LaLuY2O6 (lanthanum lutetium yttrium oxide) [P3m1]
functional: HSE06@PBE
calculated band gap: 5.85 eV

Hg3S2Te [C2], +3.6% biaxial strain in the (100) plane
functional: rVV10
calculated band gap: 0.50 eV